Within transition-state theory on optB88-vdW//r2SCAN+rVV10, the reaction O-[C4H12NSi]* + Ru(dmpd)2 → O-Ru(dmpd)* + [C4H12NSi]dmpd (Ru(dmpd)2 = bis(2,4-dimethylpentadienyl)ruthenium) at a full inhibitor layer of bis(dimethylamino)dimethylsilane (bound by SiMe2(NMe2)2 + H* → SiC4H12N* + C2H7N; 2.1 per nm²), less one molecule per cell, on OH-terminated amorphous SiO$_{2}$ (4.1 OH nm⁻²) (at a gas pressure of 10 Pa, in a 1.45 nm² simulation cell) (remark: not checked against measurements; from a constrained structure, not a true saddle; one patch of a glass that a learned potential made; the final products' energy is unknown; the reference layer relaxed to a lower form; the slab has a lower form; with estimated vibrations) is found to have a log10 of the net rate per site in s⁻¹, ignoring competing reactions (150 °C) of -43.7, a log10 of the net rate per site in s⁻¹, ignoring competing reactions (250 °C) of -35.6 and a log10 of the net rate per site in s⁻¹, ignoring competing reactions (350 °C) of -30.1.

The reaction Si-H* + hexyne → Si-(hexyne·H)* (hexyne = 3-hexyne) on Si(100)-(2×1), with one H on each dimer atom (1.18 nm² cell, gas at 10 Pa) was studied in transition-state theory on optB88-vdW//r2SCAN+rVV10 (remark: r2SCAN+rVV10 missed its lab check on sticking probabilities; a higher saddle may lie on the way; an unconfirmed saddle), where its log10 of the net rate per site in s⁻¹, ignoring competing reactions (150 °C) equals -8.9, its log10 of the net rate per site in s⁻¹, ignoring competing reactions (250 °C) equals -7.4, its log10 of the net rate per site in s⁻¹, ignoring competing reactions (350 °C) equals -6.3 and its log10 of the net rate per site in s⁻¹, ignoring competing reactions (450 °C) equals -5.5.